| Compound | Space group | Method | Shear modulus [GPa] | Young's modulus [GPa] |
|---|---|---|---|---|
| Na2MgTe2 | Cmc2_1 | DFT-r2SCAN | 12 | 30 |
| YRhN2 | R-3m | DFT-r2SCAN | 155 | 381 |
| Na2Al4O7 | P-1 | DFT-PBEsol | 78 | 194 |
| Gd7ScMo6O30 | R-3 | r2SCAN+U | 61 | 161 |
| CsAlSeS | P2_1/c | DFT-r2SCAN | 8 | 20 |
| NbNOF6 | P-1 | r2SCAN+rVV10 | 12 | 32 |
| Mg2TiGeO6 | R3 | DFT-r2SCAN | 97 | 247 |
| PaAuSn | P6_3/mmc | DFT-PBEsol | 41 | 109 |